First-principles data

polar orthorhombic HfO<sub>2</sub> (space group Pca2<sub>1</sub>, no. 29), (Zr<sub>Hf</sub> + N<sub>O</sub>) complex, charge +3, at a 3-fold site of O, C1 symmetry, atom: the defect's N, with 2 O, 1 Zr and 2 Hf as neighbours | r2SCAN meta-GGA | largest wavenumber from the one-atom partial Hessian (rest of the lattice frozen) 802 1/cm | second-highest vibrational wavenumber from the single-atom partial Hessian (all other atoms frozen) 695 1/cm | ν̃_E (softest axis, all other atoms fixed) 474 1/cm
wurtzite GaN (space group P6<sub>3</sub>mc, no. 186), (Be<sub>i</sub> + Ca<sub>Ga</sub>) complex, charge +1, C1 but nearly Cs symmetry, atom: the defect's Be, with 3 N and 5 Ga as neighbours | r2SCAN meta-GGA (remark: further local modes may be missing) | largest wavenumber from the one-atom partial Hessian (rest of the lattice frozen) 876 1/cm | second-highest vibrational wavenumber from the single-atom partial Hessian (all other atoms frozen) 707 1/cm | ν̃_E (softest axis, all other atoms fixed) 513 1/cm
wurtzite AlN (space group P6<sub>3</sub>mc, no. 186), (H<sub>i</sub> + Ca<sub>Al</sub>) complex, charge +1, C1 symmetry, atom: the defect's H, with 1 N as neighbours | r2SCAN meta-GGA | largest wavenumber from the one-atom partial Hessian (rest of the lattice frozen) 3237 1/cm | second-highest vibrational wavenumber from the single-atom partial Hessian (all other atoms frozen) 1017 1/cm | ν̃_E (softest axis, all other atoms fixed) 959 1/cm